ordered Zn<sub>0.125</sub>Cd<sub>0.875</sub>Te (space group P3m1) / PBE (remark: doubtful: it includes the strain energy of another functional's geometry) / mixing energy relative to CdTe and ZnTe in the P63mc structure 3.029 meV/atom
ordered Sn<sub>0.5</sub>Ge<sub>0.5</sub>Se<sub>0.25</sub>S<sub>0.75</sub>, two-dimensional structure / rev-vdW-DF2 / computed band gap 0.79 eV